hexagonal BN by DFT (r2SCAN) (remark: doubtful) => hole eff. mass (directional harmonic avg.) 0.996 m_0
TiZr2HfO8 (space group I-42m, #121), uniaxial strain ε = -3% along [100] by mBJ => effective mass of electrons 4.00 m_0
Ga2PAs (space group F-43m, #216) by PET-OMat-S (machine-learned potential) => E_f -0.37 eV per atom
Sn2Ge2SeTe3 (space group Pm) by r2SCAN+rVV10 => hole eff. mass (directional harmonic avg.) 0.331 m_0
WTa5N3 (space group Cm, #8) by DFT (r2SCAN) => unit cell dimension a 5.264 angstrom, lattice parameter b 9.111 angstrom, unit-cell edge length c 4.936 angstrom, ρ 15.86 g/cc, mean nearest-neighbour distance 2.126 angstrom, interaxial angle β in the conventional cell 90.36 deg
MoWTe4, 2D sheet, strained -2.4% along both in-plane axes by GLLB-SC => calculated minimum direct band gap 1.717 eV
NiPdCo2Fe2 (space group Cm, #8) by DFT (LDA) => E_f 0.05 eV per atom
Na2CdSiO4 (space group C2221) by DFT (r2SCAN) => unit cell dimension a 7.815 angstrom, lattice parameter b 8.187 angstrom, unit-cell edge length c 7.063 angstrom, ρ 3.682 g/cc, mean nearest-neighbour distance 1.864 angstrom